Computed values

Compound & Space group & Case & Functional & Remark & max. stable charge state q [e] & Lowest thermodynamically stable charge state [e] \\
\hline
tetragonal BTO & P4mm & phosphorus substitutional on titanium & hybrid DFT (HSE06) & the perfect host is probably unstable at 0 K; this method missed its lab check & 1 & 0.00 \\